Computed values

r²SCAN gives cubic BaFeO3 [Pm-3m, #221] a N(E) within ~0.4 eV of EF of 0.156 states/eV per atom and a max. atomic spin moment ms of 3.389 Bohr magnetons. r²SCAN+D3(BJ)-ATM gives Ru3RhPt [P3m1] a N(E) within ~0.4 eV of EF of 1.041 states/eV per atom. LDA gives Pt3Al [Pm-3m] a N(E) within ~0.4 eV of EF of 0.604 states/eV per atom. r²SCAN predicts that Sn substituting for In in La2InBi5 [Cmmm] (1 in 4) has a N(E) within ~0.4 eV of EF of 0.558 states/eV per atom.